{"compound": "P_In near the interface of Al2O3 on InP(001) with In termination", "system": "3.0 Å into the InP from interface 1, the upper cation-terminated (001) face of InP against Al2O3, at a site bonded to 4 P", "method": "HSE06", "remark": "one site in one model", "net spin polarization N↑ − N↓ in charge state +2 [μ_B]": 0.00, "nearest-neighbor distance of the P atom, to P, charge state +2 [Å]": 2.144, "Q(P) from IAO analysis, charge state +2 [e]": 0.13}
{"compound": "single O atom on free-standing 1H-MoS2 (monolayer), two S vacancies, one per face, at the shortest possible distance", "system": "at the transition state for passing through", "method": "HSE06-D3(BJ) on r2SCAN+rVV10 geometries", "remark": "bonds of the sheet break open", "net spin magnetic moment μs [μ_B]": 2, "largest antiparallel atomic moment, magnitude in the PAW sphere [μ_B]": 0.10, "maximum atomic magnetic moment, absolute value integrated over the PAW sphere [μ_B]": 0.64, "calculated gap between the highest occupied and lowest unoccupied states at Γ for a sheet supercell of 79 atoms [eV]": 1.14}
{"compound": "an As dangling bond (backed by three Ga) with added F near the interface of HfO2 on GaAs(110)", "system": "0.9 Å into the GaAs from interface 1, the upper (110) face of GaAs against HfO2", "method": "HSE06", "remark": "one site in one model; the passivant doesn't stay bonded at the defect; the defect moves or rebonds away from this site", "net spin polarization N↑ − N↓ in charge state -1 [μ_B]": 1, "closest-neighbor bond length of the F atom, to Hf, charge state -1 [Å]": 2.027, "Q(F) from IAO analysis, charge state -1 [e]": -0.47, "Hirshfeld spin on the main spin-bearing atom, As, q = -1 [μ_B]": 0.57}
{"compound": "an O vacancy near the interface of amorphous Al2O3 on ZnO(11-20)", "system": "3.8 Å into the ZnO from interface 1, at a site bonded to 4 Zn", "method": "HSE06", "remark": "one site in one model", "net spin polarization N↑ − N↓ in charge state 0 [μ_B]": 0.00, "shortest Zn···Zn separation across the vacancy, charge state 0 [Å]": 2.86}
{"compound": "Al at the Si site near the SiO2-on-Al0.25Ga0.75N polar-face interfaces", "system": "5.7 Å into the amorphous SiO2 from interface 2, the N face, (000-1), of Al0.25Ga0.75N against SiO2, at a site bonded to 4 O", "method": "HSE06", "remark": "one site in one model", "net spin polarization N↑ − N↓ in charge state -1 [μ_B]": 0.00, "closest-neighbor bond length of the Al atom, to O, charge state -1 [Å]": 1.733, "Q(Al) from IAO analysis, charge state -1 [e]": 1.39}
{"compound": "Zn substituting for Si near the a-SiO2/a-InGaZnO4 interface", "system": "0.5 Å into the amorphous SiO2 from interface 2, at a site bonded to 4 O", "method": "HSE06", "remark": "one site in one model", "net spin polarization N↑ − N↓ in charge state 0 [μ_B]": 0.00, "closest-neighbor bond length of the Zn atom, to O, charge state 0 [Å]": 1.786, "Q(Zn) from IAO analysis, charge state 0 [e]": 1.52}
{"compound": "interstitial O near the interface of amorphous Al2O3 on amorphous In3GaZn2O8", "system": "0.3 Å into the amorphous Al2O3 from interface 1, bonded to 3 Al at charge 0, bonded to 3 Al + 1 In at charge -2", "method": "HSE06", "remark": "one site in one model", "net spin polarization N↑ − N↓ in charge state -2 [μ_B]": 0.00, "closest-neighbor bond length of the O atom, to Al, charge state -2 [Å]": 1.933, "Q(O) from IAO analysis, charge state -2 [e]": -0.84}
{"compound": "ordinary Si–Si bond with 2 extra H atoms near the interface of Si4O5N2 with Si(001)", "system": "1.0 Å into the Si from interface 1", "method": "HSE06", "remark": "one site in one model; its rebonding leaves an atom further out short of a bond; the defect moves or rebonds away from this site", "net spin polarization N↑ − N↓ in charge state +1 [μ_B]": 1, "Hirshfeld spin on the main spin-bearing atom, Si, q = +1 [μ_B]": 0.49}
{"compound": "C_Si near the SiO2/4H-SiC polar-face interfaces (model 3)", "system": "5.1 Å into the amorphous SiO2 from interface 1, the Si face, (0001), of 4H-SiC against SiO2, at a site bonded to 4 O", "method": "HSE06", "remark": "one site in one model; its depth differs with its charge", "net spin polarization N↑ − N↓ in charge state -2 [μ_B]": 0.00, "closest-neighbor bond length of the C atom, to O, charge state -2 [Å]": 1.197, "Q(C) from IAO analysis, charge state -2 [e]": 0.33}
{"compound": "Ge dangling bond (backed by three O) with Sb in place of the Ge near the interface of GeO2 on Ge(001)", "system": "3.6 Å into the amorphous GeO2 from interface 2", "method": "HSE06", "remark": "one site in one model", "net spin polarization N↑ − N↓ in charge state 0 [μ_B]": 0.00, "closest-neighbor bond length of the Sb atom, to O, charge state 0 [Å]": 1.930, "Q(Sb) from IAO analysis, charge state 0 [e]": 1.53}
{"compound": "one H2O molecule on free-standing graphene with a four-atom hole (one C and its three neighbours)", "system": "at the transition state for passing through", "method": "HSE06-D3(BJ) on r2SCAN+rVV10 geometries", "remark": "the spin state depends on the k-mesh", "net spin magnetic moment μs [μ_B]": 2}
{"compound": "O vacancy with added H near the interface of orthorhombic Hf0.5Zr0.5O2(100) on amorphous Al2O3", "system": "0.7 Å into the amorphous Al2O3 from interface 1", "method": "HSE06", "remark": "one site in one model; the passivant doesn't stay bonded at the defect; its depth differs with its charge", "net spin polarization N↑ − N↓ in charge state +3 [μ_B]": 0.00, "closest-neighbor bond length of the H atom, to O, charge state +3 [Å]": 0.998, "Q(H) from IAO analysis, charge state +3 [e]": 0.38}